Formula; Space group; System; Functional; Remark; Result
Si(100)-p(2×2) (clean, buckled dimers); -; "band of the N-C stretch of CH2 bonded to C and N (mixed with the N-C stretch of CH3 bonded to N; the higher in wavenumber of 2 such; 2 modes per cell) at the reacting site after the step Hf(NEtMe)4 → Hf(NEtMe)3* + NEtMe*, A_cell = 1.2 nm²"; rev-vdW-DF2; "not checked against measurements; the product may have lower forms"; infrared intensity per cell for polarization perpendicular to the surface 15 km/mol
gaseous AlMe(NHtBu); -; name: (tert-butylamido)(methyl)aluminium; ωB97M-V//ωB97X-D3(BJ); -; "Al 3p character of the orbital vacated on vertical ionization 36 %; Al 3s character of the orbital vacated on vertical ionization 34 %; C 2p character of the orbital vacated on vertical ionization 11 %; H 1s character of the orbital vacated on vertical ionization 5 %; contribution from outside the free atoms' occupied shells to the orbital emptied by vertical ionisation 7 %; r.m.s. radius of the orbital that loses an electron on vertical ionisation 1.8 angstrom"
Pca2₁ Hf0.5Zr0.5O2 with 6.25% Ti on the cation sites; -; (111) film, equibiaxial strain +1%, one SQS realization (Hf15Zr15Ti2O64), lowest unconstrained path found for polarization switching in 32 f.u.; DFT (LDA); not checked against measurements; activation barrier for ferroelectric switching 45.2 meV per formula unit
free pair of neutral sodium and rhenium atoms; -; lowest electronic state located, positive if the negative end points away from Re; scalar-relativistic r2SCAN; -; "net electric dipole at a pair distance of 0.6 Å 0.19 D; net electric dipole at a pair distance of 0.7 Å 0.53 D; net electric dipole at a pair distance of 0.8 Å 0.42 D; net electric dipole at a pair distance of 0.9 Å 0.93 D; net electric dipole at a pair distance of 1 Å -3.65 D; net electric dipole at a pair distance of 1.1 Å -3.10 D"
Ge; Fd-3m, No. 227; Sb_Ge at the 30° Shockley partial, Burgers vector 1/6⟨112⟩, line along ⟨110⟩, glide plane (111), core structure: glide set, with its core atoms paired along the line, one defect per 16.1 Å of line; DFT-r2SCAN; this method missed its lab check in Si; "defect–dislocation binding energy at E_F = E_V + 0.09 eV, positive for attraction 0.19 eV; defect–dislocation binding energy at E_F = E_V + 0.23 eV, positive for attraction 0.19 eV"
clean W(110) surface; -; "HfCl4 adsorbed on a full inhibitor layer of 2,2,6,6-tetramethyl-3,5-heptanedione (enol) (bound by Hthd → C11H19O2* + ½ H2; 1.3 per nm²), slab cell with a surface area of 1.48 nm²"; transition-state theory on r2SCAN+rVV10; "not checked against measurements; it binds more strongly between the inhibitors; rates may be too high at low temperature; with estimated vibrations"; "activation energy of non-dissociative desorption at 250 °C (Arrhenius) 0.44 eV; log10 of the frequency factor for molecular desorption in s⁻¹ at 250 °C 16.5; base-10 logarithm of the rate constant for desorption of the intact molecule in s⁻¹ at 150 °C 11.2; base-10 logarithm of the rate constant for desorption of the intact molecule in s⁻¹ at 250 °C 12.2; base-10 logarithm of the rate constant for desorption of the intact molecule in s⁻¹ at 350 °C 12.9"
the gas-phase dissociative electron attachment e⁻ + CF3SO3H → SO2(OH)⁻ + CF3; -; parent molecule: trifluoromethanesulfonic acid; ωB97M-V//ωB97X-D3(BJ); not checked against measurements; E_th (thermochemical, 0 K) -0.35 eV
a-InGaZnO (In:Ga:Zn = 3:1:2); -; "O atom (bonded to 2 In and 1 Ga; 2.97 Å from the defect) at an O vacancy holding one H (charge +1; as H on metal; the missing O was bonded to 2 In and 1 Ga; nearest metals In at 2.0 Å, In at 2.4 Å, Ga at 2.4 Å, Ga at 3.2 Å and Zn at 3.5 Å)"; DFT-r2SCAN; "not checked against measurements; a learned potential made the glass; without the cell's charged background, about 0.2 eV higher per unit of positive charge; with the core hole its sign may differ"; "initial-state chemical shift of the O 1s binding energy from its mean in the defect-free film 0.07 eV; defect-induced initial-state shift in the O 1s binding energy of the same atom -0.01 eV"
(01-12) surface of InF3; -; reaction In* + 3 F* + 3 Si(CH3)3(OCH3)(g) → In vacancy + In(OCH3)3(g) + 3 SiF(CH3)3(g) at a top In atom (originally bonded to 6 F), A = 1.17 nm² per surface cell; r2SCAN+rVV10; this method missed its lab check on which materials etch; overall reaction energy per atom removed 4.50 eV
decomposition SiCl3CH2CHCH2* → SiCl2CH2CHCH2* + Cl* over MnP-structured RhSi (011), Si termination, axes b < a < c; -; -; r2SCAN+rVV10//rev-vdW-DF2; not checked against measurements; Δ_rE for separately adsorbed species -1.42 eV
electron-induced cleavage of a free ZrCl(NH2) molecule into neutral ZrCl, the NH2⁺ fragment ion and 2 outgoing electrons; -; -; B2GP-PLYP-D3(BJ)//ωB97X-D3(BJ); "not checked against measurements; a ground state's spin is unsure"; E_th (thermochemical, 0 K) 15.62 eV
cyclo[CH(SiI2)CHCHCHCH]* → cyclo[CH(SiI)CHCHCHCH]* + I* on Si-terminated tetragonal MoSi2(112); -; -; rev-vdW-DF2; "not checked against measurements; the surface itself rearranges"; Δ_rE for separately adsorbed species -0.18 eV
a-InGaZnO (In:Ga:Zn = 1:1:2); -; "H atom (neighbours Ga at 1.57 Å (which has 3 O), Zn at 2.10 Å (3 O); nearest O at 2.36 and 2.58 Å) at an O vacancy holding two H (charge 0; as two H on metals; the missing O was bonded to 1 In, 1 Ga and 2 Zn; nearest metals In at 1.9 Å, Zn at 2.4 Å, Zn at 2.4 Å, Ga at 2.7 Å and Zn at 3.4 Å)"; HSE06 on r2SCAN geometries; "such values missed their lab check, which had only other elements; a learned potential made the glass; includes a lasting rearrangement of the glass"; "nuclear quadrupole coupling constant C_Q of ²H 0.067 MHz; asymmetry parameter of the nuclear quadrupole interaction 0.16"
O vacancy near the interface between monoclinic HfO2(001) and amorphous SiO2, HfO2 on top; -; d = 3.4 Å from interface 1 into the monoclinic HfO2 layer, site with 3 Hf nearest neighbours; TASK; "one site in one model; a nearby site is lower; a lower state of another sort isn't counted; the same calculation in HSE06 missed its lab check"; Hubbard U of the defect level, U_eff, with q = 0 as the middle charge state 1.69 eV
near-interfacial V_O defect with one N atom added, a-Al2O3 on a-InGaZnO4; -; 2.4 Å deep in a-InGaZnO4, measured from interface 1; HISS; "one site in one model; a nearby site is lower; a lower state of another sort isn't counted; a lower structure may be missing; includes a wider rearrangement of the stack; its depth differs with its charge; not checked against measurements"; "nitrogen binding energy (positive when bound, relative to the free atom) for E_F at the top of the valence band of amorphous InGaZnO4 4.84 eV; N binding energy with E_F at midgap of a-InGaZnO4 (free-atom reference, positive = bound) 3.06 eV"
amorphous In-Ga oxide (In:Ga = 2:1); -; "In atom (with a share of the trapped electrons; neighbours O at 2.05, 2.25 and 2.35 Å; H at 2.23 Å; nearest metal In at 2.91 Å; 1.71 Å from the defect) at an O vacancy holding one H (charge -1; as H on metal; the missing O was bonded to 3 In and 1 Ga; nearest metals In at 1.7 Å, Ga at 2.2 Å, In at 2.2 Å, Ga at 2.5 Å and Ga at 3.5 Å)"; DFT-r2SCAN; "such values missed their lab check, which had only other elements; a learned potential made the glass; metals trap two of the electrons, and in HSE06 such forms are almost never as stable as charge +1"; "¹¹⁵In C_Q -435 MHz; asymmetry parameter of the nuclear quadrupole interaction 0.79"
polar Pca2₁ ZrO2 containing Mg on 3.12% of cation sites together with compensating O-site vacancies on 1.56% of O sites; -; ε = 0% (biaxial), (111) film, Zr31MgO63 SQS supercell, uniform P reversal, spacer and polar layers trading places; DFT-PBEsol; not checked against measurements; "activation barrier for ferroelectric switching 42.0 meV per formula unit; energy of the polarization-reversed state with respect to the starting state, for a fixed dopant arrangement 19.8 meV per formula unit; ferroelectric polarization P_s along c, half of the total reversal 2P_s 50.2 μC/cm²"
ZnO; -; nitrogen replacing oxygen, charge state +1, total spin 1, approximate point group C1; r2SCAN on HSE06 geometries; this charge is never the stable one; "net unpaired spin on all nitrogen atoms combined 1.21 electrons; net unpaired spin on all oxygen atoms combined 0.55 electrons; net unpaired spin on all zinc atoms combined 0.24 electrons"
α-cristobalite SiO2(101) with a surface NH2 density of 4.9 nm⁻²; -; "band of the rock of CH3 bonded to C (the 2nd highest in wavenumber of 4 such; 3 modes per cell) at the reacting site after the step N-H* + Hf(NEtMe)4 → N-Hf(NEtMe)3* + HNEtMe, A_cell = 1.6 nm²"; r2SCAN+rVV10; "not checked against measurements; one of several forms of this termination; the product may have lower forms"; infrared intensity per cell for polarization perpendicular to the surface 6.6 km/mol
bare Si(001)-2×1 surface with one Ga atom buried just below the reaction site; -; reaction PH3(g) → PH2* + H* (dissociative adsorption) at the two atoms of one dimer (bare Si and bare Si), lateral cell area of 2.36 nm²; RPBE//r2SCAN+rVV10; "not checked against measurements; the adsorbed state is at another site"; reactant adsorption energy (negative if bound) -0.71 eV
Al0.25Ga0.75N/Si3N4 heterostructure formed on the polar surfaces of Al0.25Ga0.75N; -; "interstitial H (charge -1; 0.9 Å into the amorphous Si3N4 from the interface at the metal face (0001) of Al0.25Ga0.75N; nearest its centre are H at 0.0 Å, Si at 1.5 Å and H at 2.1 Å) in a stack"; PBEsol on HSE06 geometries; "atoms' shifts narrowly missed their lab check; one small model of the interface; a bond of the stack has broken"; "change in initial-state Si 2p binding energy caused by the defect at one atom 1.5 Å from its centre -0.35 eV; change in initial-state Ga 2p binding energy caused by the defect at one atom 2.3 Å from its centre -0.41 eV; change in initial-state Ga 2p binding energy caused by the defect at one atom 2.5 Å from its centre -0.59 eV; defect-induced chemical shift of the nitrogen 1s binding energy (initial state, one atom, lower-valued of 2 environments at 2.5 Å from the defect centre) -0.49 eV; defect-induced ΔE_B(N 1s) (initial state, one atom 2.5 Å from the defect center, higher of 2 distinct values there) 1.14 eV; change in initial-state Al 2p binding energy caused by the defect at one atom 2.5 Å from its centre -0.41 eV"
(Sc_Al, V_N) defect pair at the 180° domain wall parallel to (10-10) in hexagonal wurtzite AlN; -; inversion boundary IDB* with zigzag structure, defect charge state +1, located at (0.333, 0.667, 0) and (0.333, 0.667, 0.5) of the paraelectric parent cell, periodic wall area 93 Å² per defect, wall moved without bending; r2SCAN+rVV10; "not checked against measurements; uncorrected for its images' field, which can attract the wall"; "domain-wall step barrier through the defect, easier direction 2.782 eV; activation energy for the domain wall to step through the defect (harder direction) 3.309 eV; overall activation energy for the domain wall to cross the defect, easier direction 3.323 eV; overall barrier to wall passage through the defect, higher-barrier direction 3.599 eV"
β-Si3N4(0001) surface with 6.0 NH2/nm² and 6.0 NH/nm²; -; "reaction N-Hf(C5H5)(NMe2)2* + NH3 + NH3 → N-Hf(C5H5)(NH2)(NMe2)* + HNMe2 + NH3 (co-reactant's ligand exchange; following N-H* + HfCp(NMe2)3 → N-Hf(C5H5)(NMe2)2* + HNMe2; the grafted Hf is bonded to one NH of the surface), lateral cell area of 1.50 nm²"; RPBE//r2SCAN+rVV10; not checked against measurements; "pre-reaction co-adsorption energy of both molecules, negative for binding -0.06 eV; E(separated products) − E(separated reactants) -0.29 eV; reaction energy ΔE, separated reactants → separated products, at the most favorable site found -0.56 eV; pre-desorption reaction energy, from separated reactants to adsorbed products 0.60 eV; total desorption energy for the two gaseous byproducts -0.88 eV"
gas-phase dissociative electron attachment e⁻ + SiPh(OMe)3 → SiPh(OMe)2⁻ + OCH3; -; -; PBE0-D3(BJ)//ωB97X-D3(BJ); not checked against measurements; E_th (thermochemical, 0 K) 3.60 eV
La substituting for Zr paired with an O vacancy at the 180° domain wall on (100) in polar orthorhombic (Pca2₁) ZrO2; -; with the tetragonal pattern reversed and the polar layers in register, charge +1, defect at (0, 0, 0) and (0.25, -0.25, -0.25) of the non-polar parent's cell, 3-fold O site, one defect per 51 Å² of wall; HSE06 on r2SCAN+rVV10 geometries; "not checked against measurements; the wall slides freely from some places; the wall is held partway through a step, so it depends on the defects' spacing; uncorrected for its images' field, which can attract the wall"; defect–domain-wall binding energy (positive = attractive) 0.940 eV
cyclo[C(CHC)CHCHCHCHCH]_ad + O_ad → cyclo[C(CC)CHCHCHCHCH]_ad + OH_ad on the (10-15) surface of Ru; -; -; harmonic transition-state theory on rev-vdW-DF2; this method missed its lab check on barriers; "log10 of the forward rate constant in s⁻¹ at 200 °C, per site at unit coverages -3.8; log10 of the forward rate constant in s⁻¹ at 300 °C, per site at unit coverages -0.7; log10 of the forward rate constant in s⁻¹ at 400 °C, per site at unit coverages 1.4; 300 °C reverse rate constant per site at unit coverages, log10(k/s⁻¹) 2.6"
amorphous Ga-Zn oxide (Ga:Zn = 1:1); -; "Ga atom (neighbours O at 1.87, 1.91, 1.92, 2.01 and 2.06 Å; nearest metal Ga at 3.11 Å; 3.82 Å from the defect) at interstitial H (charge 0; as H on metal; nearest metals Zn at 1.8 Å, Ga at 2.6 Å, Ga at 2.7 Å, Ga at 2.8 Å and Ga at 2.9 Å)"; DFT-r2SCAN; "a learned potential made the glass; this form is never the stable one in HSE06"; "s-like net spin within the atom's PAW radius -0.001 electrons; atomic p spin population (PAW sphere) -0.001 electrons; d spin density integrated over the atom's PAW sphere 0.001 electrons"
gas-phase ligand-exchange reaction NbBr5 + AlH3 → NbHBr4 + AlH2Br; -; -; transition-state theory with Eckart tunneling on PW6B95-D3(BJ)//ωB97X-D3(BJ); "not checked against measurements; in ωB97M-V at 300 °C it's limited by collisions, so only an upper bound; overstated, as the saddle lies below the reactants"; "log₁₀[k_∞(100 °C)/(cm³ molec⁻¹ s⁻¹)] -9.4; log₁₀[k_∞(200 °C)/(cm³ molec⁻¹ s⁻¹)] -9.3; log₁₀[k_∞(300 °C)/(cm³ molec⁻¹ s⁻¹)] -9.3; log₁₀[k_∞(400 °C)/(cm³ molec⁻¹ s⁻¹)] -9.3"
free-standing (101) slab of polar orthorhombic (Pca21) ZrO2 with 8 cation layers; -; polar axis: c, substitution: O → 2 Cl, substitutions per face per cell: 1, cell area: 37 Å², face labels: by as-cut polarization; r2SCAN+rVV10; "not checked against measurements; the film left that phase as it relaxed, and what it became depends on the search"; "slab excess energy over the bulk crystal and isolated HCl and H2O at 0 K, divided by the combined area of both faces 0.684 J/m^2; energy above the monoclinic bulk (space group P21/c), with HCl and H2O referenced to the free molecules at 0 K 232.8 meV per cation; oxygen-to-chlorine substitution energy of the bare film per O replaced by 2 Cl (reactant HCl, byproduct H2O, negative if favorable) -3.376 eV; vacuum level difference between the polar faces (positive minus negative) 0.01 eV"
gas-phase reaction Ru(tBu-amd)2(CO)2 + NH3 → Ru(NH2)(tBu-amd)(CO)2 + HtBu-amd; -; tBu-amd: N,N'-di-tert-butylacetamidinato; transition-state theory on ωB97M-V//PBE0-D3(BJ); "not checked against measurements; the saddle lies below the separated products; the barrier from the reactants' complex may be much higher"; "log10 of the effective first-order rate constant in s⁻¹ for 100 Pa of coreactant at 200 °C -6.6; log10 of the effective first-order rate constant in s⁻¹ for 100 Pa of coreactant at 300 °C -5.1; log10 of the effective first-order rate constant in s⁻¹ for 100 Pa of coreactant at 400 °C -4.1"
a regular Hf-O bond near the interface of amorphous HfO2 on amorphous InGa3Zn2O8; -; 1.6 Å into the amorphous HfO2 from interface 2, total charge 0, reaction: Hf-O + H2 → Hf-H + H-O; HISS + transition-state theory with a kT/h prefactor; "one path at one site in one model; not checked against measurements"; "log10(k_forward [s⁻¹]), ZPE included, at 125 °C 1.6; log10(k_forward [s⁻¹]), ZPE included, at 400 °C 6.4; decadic logarithm of the ZPVE-corrected rate constant of the reverse reaction in s⁻¹ at 125 °C 9.2; decadic logarithm of the ZPVE-corrected rate constant of the reverse reaction in s⁻¹ at 400 °C 11.0"
transfer of one hydrogen atom from adsorbed Mo(NH3)(OH) to the Mo/N-terminated β-Mo2N(001) surface to leave adsorbed Mo(NH2)(OH); -; -; harmonic transition-state theory on rev-vdW-DF2; this method missed its lab check on barriers; "log10 of the rate constant of the forward reaction in s⁻¹ at 200 °C 8.0; log10 of the rate constant of the forward reaction in s⁻¹ at 300 °C 8.8; log10 of the rate constant of the forward reaction in s⁻¹ at 400 °C 9.3"